Al3 Pt2 (space group P-3m1, no. 164), Va_Al^{×} (6-fold site), 30-atom supercell, Al-rich conditions
functional: PBEsol
formation energy E_f: 2.47 eV

Ga1 Ni6 Sn1 (space group P-6m2, no. 187), Va_Ni^{×} (site 2 of 2), 24-atom cell, chemical potentials of the pure elements
functional: LDA
remark: doubtful: it includes the strain energy of another functional's geometry
formation energy E_f: 1.35 eV

Mg4 N8 Si3 Sn1 (space group P-4, no. 81), Va_N^{×} (next to 1 Si), 32-atom cell, chemical potentials of the pure elements
functional: PBEsol
formation energy E_f: 3.52 eV

Ga1 O4 Tl1 Zn1 (space group R3m, no. 160), Tl_Ga^{×}, 28-atom cell, chemical potentials of the pure elements
functional: PBE
formation energy E_f: 3.56 eV

ordered Mg2Si0.25Ge0.75 (space group Pm-3m, no. 221), Si_Ge^{×}, 24-atom cell, chemical potentials of the pure elements
functional: r2SCAN
formation energy E_f: 0.45 eV

Mo1 Ni1 P2 (space group P6_3/mmc, no. 194), P_Mo^{×}, 32-atom cell, chemical potentials of the pure elements
functional: LDA
remark: doubtful: it includes the strain energy of another functional's geometry
formation energy E_f: 3.48 eV

ordered Si2.5Ge1.5C (space group Cm, no. 8), Va_C^{×} (site 1 of 2), 30-atom cell, chemical potentials of the pure elements
functional: PBEsol
formation energy E_f: 0.78 eV

CuZnO2 (space group P3m1), neutral Zn-on-Cu antisite (site 3 of 3), 48-atom cell, from the pure elements
functional: AM05
remark: doubtful: it includes the strain energy of another functional's geometry
formation energy E_f: -1.83 eV

Mo1 Se1 Te1 (space group P-6m2, no. 187), Va_Mo^{×} (next to 6 Se), 24-atom cell, chemical potentials of the pure elements
functional: rev-vdW-DF2
formation energy E_f: 4.96 eV

cobalt aluminum oxide spinel, Va_Al^{×}, 28-atom cell, chemical potentials of the pure elements
functional: PBEsol
remark: doubtful
formation energy E_f: 7.45 eV

ordered Ge0.8Si0.2 (space group C2/m, no. 12), Va_Ge^{×} (site 2 of 4), 30-atom supercell, Si-rich conditions
functional: PBEsol
remark: doubtful: it includes the strain energy of another functional's geometry
formation energy E_f: 2.56 eV

LiScO2 (lithium scandate) (space group I4_1/amd, no. 141), Va_O^{×}, 32-atom cell, chemical potentials of the pure elements
functional: revPBE
remark: doubtful: it includes the strain energy of another functional's geometry
formation energy E_f: 6.64 eV

tetragonal WSi2 (space group I4/mmm), neutral H interstitial, 27-atom cell, W-rich
functional: PBE
remark: doubtful: it includes the strain energy of another functional's geometry
formation energy E_f: 1.72 eV

Co4 Mn1 Ni3 (space group P-4m2, no. 115), Va_Mn^{×}, 32-atom cell, chemical potentials of the pure elements
functional: PBEsol
formation energy E_f: 2.03 eV

Y2O3 (space group R-3c), neutral O vacancy, 30-atom cell, Y-rich
functional: r2SCAN+D3(BJ)
remark: doubtful: it includes the strain energy of another functional's geometry
formation energy E_f: 0.73 eV

Mo1 Ru1 (space group P-6m2, no. 187), Ru_Mo^{×}, 36-atom supercell, Ru-rich conditions
functional: PET-OMAD-S (machine-learned potential)
formation energy E_f: -0.31 eV

La1 Pd2 Sb2 (space group P4/nmm, no. 129), Va_Sb^{×} (4-fold site), 30-atom cell, chemical potentials of the pure elements
functional: PBEsol
formation energy E_f: 1.43 eV

Al1 As1 Ga1 Sb1 (space group Pm, no. 6), As_Sb^{×} (site 3 of 4), 32-atom cell, chemical potentials of the pure elements
functional: r2SCAN
remark: doubtful: it includes the strain energy of another functional's geometry
formation energy E_f: -0.43 eV

HfGeO4 (space group I41/a), neutral Hf vacancy, 24-atom cell, from the pure elements
functional: PBEsol
remark: doubtful: it includes the strain energy of another functional's geometry
formation energy E_f: 15.82 eV

Al1 Cu2 In1 O4 (space group Pnnm, no. 58), In_Al^{×}, 32-atom cell, chemical potentials of the pure elements
functional: r2SCAN
remark: doubtful: it includes the strain energy of another functional's geometry
formation energy E_f: 3.53 eV

Ge1 Hf1 O8 Ti1 Zr1 (space group I-4, no. 82), Li_i^{×}, 24-atom cell, chemical potentials of the pure elements
functional: r2SCAN
remark: doubtful: it includes the strain energy of another functional's geometry
formation energy E_f: 0.56 eV

Al1 Hf1 (space group P4/mmm, no. 123), H_i^{×}, 32-atom supercell, Al-rich conditions
functional: PBE
formation energy E_f: 0.05 eV

Ge3 Si11 (space group Cm, no. 8), Va_Si^{×} (site 10 of 11), 56-atom supercell, Ge-rich conditions
functional: r2SCAN
formation energy E_f: 3.94 eV

hafnon (hafnium orthosilicate), Si_Hf^{×}, 36-atom cell, chemical potentials of the pure elements
functional: PBE
remark: doubtful
formation energy E_f: 6.74 eV

BaTiO3 (BTO) (space group Cmm2, no. 35), Va_Ti^{×}, +2.4% biaxial (110) strain, 30-atom supercell, elemental reference states
functional: PET-OMat-S (machine-learned potential)
formation energy E_f: 13.32 eV

ordered Mg0.5Zn0.5F2 (space group Cmmm, no. 65), Zn_Mg^{×}, 24-atom cell, chemical potentials of the pure elements
functional: PBE
remark: doubtful: it includes the strain energy of another functional's geometry
formation energy E_f: 3.84 eV

Ge3 S1 Se1 Te1 (space group P3m1, no. 156), Ge_S^{×}, 24-atom cell, chemical potentials of the pure elements
functional: PBEsol
formation energy E_f: 1.34 eV

anti-rutile dititanium nitride, Va_N^{×}, 24-atom supercell, N-rich conditions
functional: PET-MAD-S 1.6 (machine-learned potential)
formation energy E_f: 4.84 eV

Ge1 Mo1 Si1 (space group Pnma, no. 62), Va_Si^{×}, 24-atom cell, chemical potentials of the pure elements
functional: SevenNet-0 (machine-learned potential)
remark: doubtful: it relaxed to a cell whose proportions differ from the given one's by over 8%
formation energy E_f: 1.63 eV

SnC (tin carbide) (space group P6_3mc, no. 186), Va_Sn^{×} (site 2 of 2), 32-atom supercell, C-rich conditions
functional: LAK
remark: doubtful: it includes the strain energy of another functional's geometry
formation energy E_f: 7.35 eV

CoSbS (space group P213), neutral Co vacancy, 24-atom cell, from the pure elements
functional: PET-OMat-S (machine-learned potential)
formation energy E_f: 1.91 eV

rock-salt LaSb (space group Fm-3m), neutral La vacancy, 32-atom cell, La-rich
functional: PET-OMat-S (machine-learned potential)
formation energy E_f: 5.09 eV